* (101) α-cristobalite SiO2 bearing 4.9 OCH3 groups per nm², etch step (*O)3Si(OCH3) + HF(g) + HF(g) → (*O)2SiF(OCH3) + *OH + HF(g) (HF breaking the Si-O back bond, with a second HF as the proton's relay), 1.63 nm² cell: r2SCAN+rVV10 Si-F distance at the transition state (a bond that the reaction forms) 2.01 Å, F-H distance at the transition state (a bond that the reaction forms) 1.12 Å, O-H distance at the transition state (a bond that the reaction forms) 1.07 Å, F-H distance at the transition state (a bond that the reaction breaks, shorter of two) 1.16 Å, F-H distance at the transition state (a bond that the reaction breaks, longer of two) 1.34 Å, Si-O distance at the transition state (a bond that the reaction breaks) 1.77 Å
* regular Si-Ge bond near the interface of SiO2 on Ge(001), 0.2 Å into the amorphous SiO2 from interface 2, total charge 0, reaction: Si-Ge + H2O → Si-OH + H-Ge: r2SCAN+rVV10 (remark: one path at one site in one model; not checked against measurements) forward barrier 0.95 eV, reverse barrier 1.00 eV, reaction energy (final less initial state) -0.05 eV
* fluorine-terminated germanium (111) with one Ge-F bond per top-layer atom, etch step (*Ge)3GeF + H(g) → (*Ge)2GeHF + *Ge• (H• breaking the Ge-Ge back bond), 1.25 nm² cell: rev-vdW-DF2//r2SCAN+rVV10 (remark: not checked against measurements; a structure isn't fully relaxed) reaction energy (from the separated reactants to the product) -1.26 eV
* clean, distorted cubic TaN(100) surface, O atom (bonded to Ru, and to Ta of the surface; one of 4 alike) of intact adsorbed RuO4, coverage 0.65 per nm²: PBEsol ΔSCF on r2SCAN+rVV10 geometries (remark: not checked against measurements; the thin slab distorts; the surface is metastable, as it has a lower form; partly dissociated, with a bond stretched by over 18%; may be in another magnetic state; the slab is probably too thin, so it may be 0.4 eV off; a bond of the surface opens) core-level O 1s binding-energy shift (relative to O bonded to Ru in gaseous RuO4, after adding the adsorbate-free surface's work function) -5.63 eV
* aqueous reaction of HF with B(OH)2-OSi(OH)3 (a model cluster for borosilicate glass) that breaks the B–O bond, 2 further explicit waters, etchant at 1 mol/L, associative path: ωB97M-V/C-PCM//B3LYP-D4 (remark: this method missed its lab check; the change with temperature is unreliable) log10 of the Eyring rate per bond in s⁻¹ (80 °C, 1 mol/L of etchant) 2.0
* Mg3CdTe4 in P-43m, Al(i), an ordered alloy: HSE06 (remark: a lower state may be missing; a further charge may be stable; this method missed its lab check) highest stable charge 3 e, lowest stable charge -1 e
* a-Ta2O5 with OH coverage of 4.7 nm⁻², surface O atom (bonded to Ta, and to Si of the adsorbate; accepting an H bond from O; 1.1 Å below the adsorbate-free surface's top heavy atom) beside reacted SiH2Cl2 (split into ClH2Si (on O) and Cl (on Ta)), coverage 0.79 per nm²: r2SCAN on r2SCAN+rVV10 geometries (remark: one small patch, and a learned potential made the glass; the surface is metastable, as it has a lower form; other products may be lower) Bader charge of O (ground state) -1.46 e, Bader charge of O (with the core hole, counting its charge) -0.85 e
* reaction of the HF2⁻ anion with Si(OH)2F–OSi(OH)3 (model compound for SiO2) that cleaves the Si–O linkage in water, no further explicit waters, etchant at 1 mol/L, associative path: r2SCAN-D4/SMD//B3LYP-D4 (remark: this method missed its lab check; with so few waters the barrier may be far off) Gibbs energy barrier at 25 °C (largest rise from the reactants or any minimum reached first) 37.3 kJ/mol, log10 of the Eyring rate per bond in s⁻¹ (25 °C, 1 mol/L of etchant) 6.3
* α-Al2O3 in R-3c, Zn(Al)–F(O) complex, charge +1, spin 1/2, about C1 symmetry, nucleus: O with 3 Al at 1.84 to 1.95 Å and 1 Zn at 1.91 Å, 2.78 Å from the atom with the most spin: HSE06 net p spin on the atom (in its PAW sphere) 0.026 electrons
* Pca2₁ ZrO2 with Sc on 12.5% and W on 6.25% of the cation sites, stress-free, one quasi-random Zr26Sc4W2O64 cell, single domain, axis 1 the long one and 3 along the polarization as counted from fluorite: r2SCAN+rVV10 (remark: not checked against measurements) piezoelectric constant d33 -2.9 pm/V, piezoelectric constant d31 -5.4 pm/V, piezoelectric constant d32 -3.3 pm/V, piezoelectric constant d15 -5.3 pm/V, piezoelectric constant d24 7.7 pm/V, piezoelectric constant d33,f of a clamped film (along c) -5.29 pm/V
* GaSb (F-43m) with Zn on 3.12% of the Ga sites (5.5×10²⁰ cm⁻³), periodic array of neutral dopants, at the undoped r2SCAN+rVV10 lattice, no spin-orbit coupling: r2SCAN (remark: not checked against measurements) Fermi level below the valence band edge 0.249 eV, Fermi level below the conduction band edge 0.757 eV
* elementary step Si3H8* → SiH3SiH2* + SiH3* over the Si termination of NbSi2(10-12) covered by an additional 13.7 Si atoms per nm², 1.53 nm² cell: harmonic transition-state theory on rev-vdW-DF2 (remark: this method missed its lab check on clean surfaces' barriers; the layer has a lower arrangement that the search missed) log10 of the forward rate constant in s⁻¹ (200 °C) 3.1, log10 of the forward rate constant in s⁻¹ (300 °C) 4.6, log10 of the forward rate constant in s⁻¹ (400 °C) 5.7, log10 of the backward rate constant in s⁻¹ (300 °C, per site at unit coverages) -4.3, log10 of the reaction probability per collision from the gas (300 °C) -6.8
* rhombohedral LaAlO3 in R-3c, Si on Al's site next to a vacancy of Al, charge -2, C1 symmetry: HSE06 at r2SCAN's lattice mean distance from Si to 2 O neighbours (for the defect's Si) 1.747 Å
* Si(100)-p(2×2), bare, with buckled dimers, reaction AlEt3 → AlEt2* + Et* (dissociative adsorption), 1.18 nm² cell: HSE06-D3(BJ)//r2SCAN+rVV10 (remark: not checked against measurements) adsorption energy before reaction (negative if bound) -1.52 eV, reaction energy (from the separated reactants to the product) -3.16 eV, reaction energy (from the separated reactants to the product, at the best site found) -3.41 eV
* bare Nb(110), ordered monolayer of the carboxylic acid C13H26O2 (R-COOH → RCOO* + ½ H2, R = dodecyl): optB88-vdW on rev-vdW-DF2 geometries (remark: this kind of calculation missed its lab check; at one density or more, a carboxylate has bent over, and binds through its carbon too) packing density with the lowest energy per molecule (out of 3.72, 4.34 and 5.21) 3.72 molecules/nm²
* fluorinated anatase TiO2(101), with 5.2 terminal F and 5.2 bridging F per nm², recoil ejection of TiF from the surface, kick along the outward normal to the group TiF as a whole with ligands that it shared with its neighbours, which has 5 Ti-O and 1 F-Ti bonds to the surface and whose Ti lies 2.80 Å below the highest atom, 1.16 nm² cell at 0 K: r2SCAN mean length of its Ti-O bonds to the surface (before the kick) 1.94 Å, length of its F-Ti bond to the surface (before the kick) 1.99 Å, Ti-F bond length within the group (before the kick) 1.99 Å, total Bader charge of the group (before the kick) 1.62 e, Bader charge of the kicked Ti (before the kick) 2.30 e, mean Bader charge of the O bonded to it (before the kick) -1.14 e
* monoclinic ZrO2 in P21/c, Ta(Zr), charge 0, spin 1/2, about C1 symmetry, nucleus: Ta with 7 O at 2.01 to 2.23 Å, part of the defect and with the most spin: DD-PBE0 on HSE06 geometries (remark: transition-metal guests' couplings missed their lab check; much of the isotropic part may be the PAW potential's error; the PAW potential made test molecules' isotropic parts too large; the orbital term is left out, and may be large; the isotropic part lacks core polarization) isotropic ¹⁸¹Ta hyperfine coupling a -504 MHz
* gaseous Sn(SH)3, name: tris(sulfanyl)tin: binary-encounter-Bethe (BEB) theory on G0W0 levels//ωB97X-D3(BJ) (remark: not checked against measurements) total electron-impact ionization cross section at 70 eV 17.2 Å², total electron-impact ionization cross section at 100 eV 15.8 Å², total electron-impact ionization cross section at 200 eV 11.5 Å², total electron-impact ionization cross section at 500 eV 6.33 Å², total electron-impact ionization cross section at 1000 eV 3.73 Å²
* bare CoSi2(111), ending in a Si-Co-Si trilayer, ordered monolayer of the amine C4H11N (R-NH2 → RNH2*, R = butyl): r2SCAN+rVV10 on rev-vdW-DF2 geometries (remark: this kind of calculation missed its lab check; at one density or more, not every molecule is bonded to the surface) packing density with the lowest energy per molecule (out of 3.28, 4.1 and 5.47) 3.28 molecules/nm²
* GaP in F-43m, Sb on Ga's site at the coherent twin boundary on (111), a rotation twin, charge 0: r2SCAN (VASP) Bader charge of Sb (on the site nearest the fault plane) 0.7 e, shortest Sb-P distance (on the site nearest the fault plane) 2.643 Å, displacement of Sb off its site (on the site nearest the fault plane) 0.05 Å, Bader charge of Sb (far from the fault) 0.8 e, shortest Sb-P distance (far from the fault) 2.628 Å, displacement of Sb off its site (far from the fault) 0.08 Å
* gaseous GaClI, name: chloroiodogallium: binary-encounter-Bethe (BEB) theory on G0W0 levels//ωB97X-D3(BJ) (remark: not checked against measurements) electron energy at the peak of the ionization cross section 60 eV
* HfZrO4 in Pc, Ti(Hf)–La(Zr) complex, polar orthorhombic phase, Hf and Zr in alternate (001) planes, charge -2, spin 1/2, about C1 symmetry, nucleus: La with 8 O at 2.21 to 2.83 Å, part of the defect, 3.58 Å from the atom with the most spin: DD-PBE0 on HSE06 geometries (remark: hardly checked against measurements for such a metal; the isotropic part lacks core polarization) isotropic ¹³⁹La hyperfine coupling a -2.95 MHz, axial ¹³⁹La hyperfine coupling b (A∥ = a + 2b) 0.27 MHz
* an extra Co atom in amorphous Ta3N5, Fermi level at mid-gap: PBEsol on r2SCAN geometries (remark: not checked against measurements; a learned potential made the glass) most stable charge state 3 e
* zinc-blende GaSb in F-43m, Sc on Ga's site: r2SCAN+rVV10 Bader charge of the Sc atom (defect charge 0) 1.57 e
* reconstructed OH-terminated amorphous InGaZnO4 surface with 1.7 HCl/nm² added, recoil ejection of Cl from the surface, kick along the outward normal to the Cl atom, which has 1 Cl-Ga bond to the surface and is outermost, 1.16 nm² cell at 0 K: r2SCAN (remark: a learned potential made the glass) length of its Cl-Ga bond to the surface (before the kick) 2.18 Å, Bader charge of the kicked Cl (before the kick) -0.61 e, mean Bader charge of the Ga bonded to it (before the kick) 1.85 e
* short-circuited capacitor of tetragonal P4mm PbTiO3(001) with O-terminated IrO2(110) electrodes, 11 cation planes thick, ending in PbO, rutile IrO2 strained to fit the film, single domain: PBEsol on r2SCAN+rVV10 geometries (remark: the same calculation in r2SCAN+rVV10 missed its lab check; an electrode reconstructed; an interface reacted; includes any change in the interface's bonding) change in the electron barrier on polarization switching (pointing away from the electrode minus toward it) 0.34 eV
* B interstitial impurity inside a free-standing octahedral (1T) PtSe2 monolayer: r2SCAN+rVV10 + spin-orbit coupling (remark: such values missed their lab check) transition level above valence band (+1/0) 0.05 eV, transition level below conduction band (+1/0) 1.34 eV, transition level relative to the vacuum level (+1/0) -5.70 eV, transition level above valence band (0/-1) 1.06 eV, transition level below conduction band (0/-1) 0.34 eV, transition level relative to the vacuum level (0/-1) -4.69 eV
* HfC in Fm-3m, Zr migration by the vacancy mechanism, on Hf's site, paired with a vacancy of Hf: r2SCAN (remark: not checked against measurements; a lower path may be missing; activation energies built on it missed their lab check) migration barrier (in all three dimensions) 4.98 eV, top of the highest hop in which the guest moves (above the lowest guest-vacancy pair) 4.89 eV
* amorphous In-Ga-Zn oxide (In:Ga:Zn = 1:4:1), Ga atom (bonded to 4 O; to 5 O without the defect; 3.84 Å from the defect) at interstitial H (charge -1; as a hydroxyl; nearest metals Zn at 2.4 Å, Ga at 2.5 Å, In at 2.6 Å, Zn at 2.7 Å and Zn at 2.7 Å): LAK on r2SCAN geometries (remark: such values missed their lab check; a learned potential made the glass; it may ionize in a larger cell; metals trap two of the electrons, and in HSE06 such forms are almost never as stable as charge +1) quadrupole coupling C_Q of ⁷¹Ga 21.9 MHz
* CH3CHCH* → CH2CHCH* + H*, Al/Cu-terminated η2-CuAl(001), axes b < c < a: rev-vdW-DF2 (remark: this method missed its lab check) activation barrier from the adsorbed reactant 1.09 eV
* non-crystalline In–Ga–Zn oxide with [In]:[Ga]:[Zn] = 3:2:1, In atom (bonded to 6 O at 2.07 to 2.54 Å), defect-free, quenched sample 4: r2SCAN (remark: such values missed their lab check, which had only other elements; a learned potential made the glass) quadrupole coupling C_Q of ¹¹⁵In -186 MHz, field-gradient asymmetry η 0.25
* amorphous In-Ga-Zn oxide (In:Ga:Zn = 4:2:3), Zn atom (bonded to 5 O; 3.94 Å from the defect) at an O vacancy with one H 3.7 Å away (charge -1; as H on metal; the missing O was bonded to 1 In, 1 Ga and 2 Zn; the metals nearest to the vacant site are Zn at 1.6 Å, In at 2.0 Å, In at 2.2 Å, Zn at 2.3 Å and Ga at 3.0 Å): HSE06 on r2SCAN geometries (remark: such values missed their lab check; a learned potential made the glass; it may ionize in a larger cell; metals trap two of the electrons, and in HSE06 such forms are almost never as stable as charge +1) quadrupole coupling C_Q of ⁶⁷Zn 13.5 MHz